Computed values

Crystal & Symmetry & System & Theory & Remark & Result \\
\hline
Ba₃Pt₇Sn₂ & C2/m, no. 12 & neutral Ba vacancy (20-fold site), 36-atom cell & HSE06 hybrid DFT & - & density of states N(E) averaged over approximately EF ± 0.4 eV 0.315 states/eV per atom \\
ZrSnTe₄ & Imma, no. 74 & neutral Te vacancy (next to 2 Sn and 1 Zr), 24-atom cell, from the pure elements & r2SCAN-L & doubtful: it includes the strain energy of another functional's geometry & defect formation energy 0.53 eV \\
Mg₂BeCd₃Te₆ & P3m1, no. 156 & - & BEEF-vdW & - & formation enthalpy -0.52 eV atom⁻¹ \\
Cd₂Zn₆S₅Te₃ & P3m1, no. 156 & Zn-site Cu (site 5 of 6), 1 in 18 & DFT (PBEsol) & doubtful & total magnetic moment per cell 0.120 μB; maximum local spin moment 0.019 μB \\
Co₈In & I4/mmm, no. 139 & - & HSE06 hybrid DFT & - & theoretical E_gap 0.00 eV \\
LaBi₃In₄O₁₂ & Pm, no. 6 & - & r2SCAN0 & - & theoretical E_gap 5.05 eV \\
VWMoGe₆ & Fmm2, no. 42 & (100) surface plane, 7.0 Å film & WC & - & net magnetization 0.17 μB/atom \\
K₂S₂O₅ & P2₁/m, no. 11 & neutral S vacancy (next to 2 O), 36-atom cell, from the pure elements & r2SCAN meta-GGA & - & defect formation energy 3.31 eV \\
Cd3Zn2S5 & Imm2 & (100) surface, 7.9 Å film & HSE06 hybrid DFT & - & theoretical direct gap Eg,dir 2.924 eV \\
SrPtSb & P-6m2, no. 187 & (11-20) surface plane, 6.8 Å film & r2SCAN+SOC & doubtful: it includes the strain energy of another functional's geometry & surface energy γ 0.98 J m⁻² \\
Be₂Si₂As₃P & Pm, no. 6 & - & r2SCAN meta-GGA & - & effective mass of electrons 0.33 m_e \\
Zr₂Ta₂AlC₃ & P3m1, no. 156 & C-site B (site 4 of 6), 1 in 24 & MACE-MPA-0 (machine-learned potential) & - & energy of substitution 0.75 eV \\
SrGaAlSe₄ & P4/nbm, no. 125 & (100) surface plane, 11.5 Å film & r2SCAN+D3(BJ)-ATM & - & valence band maximum below the vacuum level 6.29 eV \\
Sr₂IrNi₃Sn₄ & P-4m2, no. 115 & Ni-site Pd (4-fold site), 1 in 12 & HSE06 hybrid DFT & - & energy of substitution -1.16 eV \\
strontium orthostannate (Sr₂SnO₄) & Cmce, no. 64 & (110) surface plane, 7.8 Å film & HISS & doubtful: it includes the strain energy of another functional's geometry & surface energy γ 1.21 J m⁻² \\
Y₂Sc₂AlN₅ & C2/m, no. 12 & (110) surface plane, 12.1 Å film & HSE06 hybrid DFT & - & theoretical E_gap 1.42 eV \\
WMoC₂ & Imm2, no. 44 & C-site Si (next to 4 Mo and 2 W), 1 in 16 & r2SCAN meta-GGA & - & energy of substitution 3.07 eV \\
HfZr₅N₆ & P-6m2, no. 187 & neutral Zr vacancy (site 3 of 3), 48-atom cell & r2SCAN meta-GGA & - & density of states N(E) averaged over approximately EF ± 0.4 eV 0.251 states/eV per atom \\
CrPd₅Au₆ & Immm, no. 71 & - & DFT (PBEsol) & not the ground state & softest optical mode frequency at q = 0 (negative if unstable) 72.37 cm-1 \\
PdNb₂S₆ & C2/m, no. 12 & - & MS-PBEl & - & density of states N(E) averaged over approximately EF ± 0.4 eV 0.129 states/eV per atom \\
Mg₃GaAlN₄ & Cc, no. 9 & Al-site Co, 1 in 4 & r2SCAN meta-GGA & - & energy of substitution 3.98 eV \\
SrLaPd₂As₂ & P-3m1, no. 164 & Sr-site K, 1 in 4 & r2SCAN meta-GGA & doubtful & density of states N(E) averaged over approximately EF ± 0.4 eV 0.325 states/eV per atom \\
Na₃Sr₂CaSb₂Bi & Amm2, no. 38 & neutral Na vacancy (site 2 of 2), 36-atom cell & r2SCAN meta-GGA & doubtful & total magnetic moment per cell 0.223 μB; maximum local spin moment 0.085 μB \\
LaY₂Ga₆ & R-3m, no. 166 & - & r2SCAN meta-GGA & - & mass density 6.199 g/cm^3; nearest-neighbor distance averaged over all atoms 2.696 Å; lattice constant a 7.310 Å; cell length c 12.77 Å; mean nearest-neighbour (NN) distance of lanthanum for a coordination number of 12 3.239 Å; mean nearest-neighbour (NN) distance of yttrium for a coordination number of 12 3.233 Å \\
Sr₃SSe₂ & Immm, no. 71 & - & r2SCAN meta-GGA & - & hole effective mass (harmonic mean over directions) 0.496 m_e \\
tin sesquiselenide (Sn₂Se₃) & Pnma, no. 62 & (010) surface plane, 4.0 Å film & SevenNet-l3i5 (machine-learned potential) & - & surface energy γ 0.08 J m⁻² \\
CaTl2Br4 & C2/m & (001) surface, 15.8 Å film & r2SCAN meta-GGA & - & surface energy γ 0.09 J m⁻² \\
LiLuS2 & I41/amd & (101) surface, 9.5 Å film & HSE06 hybrid DFT & - & surface energy γ 0.50 J m⁻² \\
LiCrSe₂ & R-3m, no. 166 & (11-20) surface plane, 3.7 Å film & PBEsol+DMFT & - & largest screened d-shell local moment in the paramagnetic phase 3.122 μB; largest instantaneous d-shell moment m_inst 3.396 μB \\
Sc₄GeC₂Bi & P-6m2, no. 187 & C-site B, 1 in 8 & vdW-DF2 & doubtful: it includes the strain energy of another functional's geometry & energy of substitution 1.52 eV \\
Ga₄Al₄Te₃Se₅ & P3m1, no. 156 & Se-site Cl (site 2 of 5), 1 in 20 & rVV10 & doubtful: the moment doesn't fit the electron count, so bands are partly filled on this k-mesh & total magnetic moment per cell 0.755 μB; maximum local spin moment 0.047 μB \\
Al₃B₂As₅ & Imm2, no. 44 & (100) surface plane, 3.7 Å film & r2SCAN meta-GGA & - & theoretical E_gap 1.75 eV \\